Simulation summary

Ag2Cu3NiSn2 [Amm2], +2% biaxial strain in the (001) plane | PBE | DOS within ~0.2 eV of EF: 0.412 states/eV per atom
Mo3Al5 [P4/mmm] | LDA | DOS within ~0.2 eV of EF: 0.726 states/eV per atom
CaZn2 [P6/mmm], +2% biaxial strain in the (0001) plane, other dimensions held | PBE | DOS within ~0.2 eV of EF: 0.670 states/eV per atom | ⟨vF⟩: 5.709 10⁵ m/s | average in-plane stress (tensile positive): 2.146 GPa
HfN [P63/mmc], started as P63/mmc | PBE | DOS within ~0.2 eV of EF: 0.253 states/eV per atom